{"formula": "cubic Li4CdIn3 (110)", "sg": "Im-3m, #229", "xc": "r²SCAN+rVV10", "surface energy γ [J/m²]": 0.73}
{"formula": "orthorhombic Ti3O3N2", "sg": "Cmcm, #63", "xc": "r²SCAN+U with the gap of HSE06, with independent particles", "365 nm k value of the film": 0.33, "index of refraction of the film at 365 nm": 3.35}
{"formula": "orthorhombic WMo2 (010)", "sg": "Fmmm, #69", "xc": "DFT-r2SCAN", "surface energy γ [J/m²]": 3.19}
{"formula": "monoclinic Mg2HgZn2Se5", "sg": "C2, #5", "xc": "DFT-HSE06", "calculated lowest direct bandgap [eV]": 2.29}
{"formula": "hexagonal Li8SiO6", "sg": "P63cm, #185", "xc": "DFT-r2SCAN", "ρ [g cm⁻³]": 2.24, "decomposition energy (negative if stable) [meV per atom]": -5, "energy of cohesion [eV atom⁻¹]": 4.62}
{"formula": "orthorhombic CaPdIn4 (010)", "sg": "Cmcm, #63", "xc": "DFT-r2SCAN", "work function [eV]": 4.12}
{"formula": "Cr2SiO4", "sg": "Fddd", "case": "temperature: 300", "xc": "DFT-HSE06", "relative contribution of four-phonon processes to the scattering of heat-carrying modes at 300 K, from the Boltzmann transport equation with HSE06 [%]": 10.4, "thermal-conductivity-weighted median phonon mean free path at 300 K from HSE06 BTE calculations [nm]": 51.4}
{"formula": "tetragonal MgZnSi2P4 (110)", "sg": "I-4, #82", "xc": "r²SCAN+rVV10", "surface energy γ [J/m²]": 1.05}